Computed values

## 10 µm thick 3C-SiC layer doped at 3.5 × 10¹⁵ cm⁻³
PBEsol results
ΔE vs. binaries: 0.0 meV atom⁻¹

## 3 um of 2H-GaN at a doping level of 1E16/cm3
PBEsol results
ΔE vs. binaries: 0.0 meV atom⁻¹